First-principles data

NaMgSbO4 (Pnma); r²SCAN; density: 4.84 g/cm³; cohesive energy: 4.45 eV/atom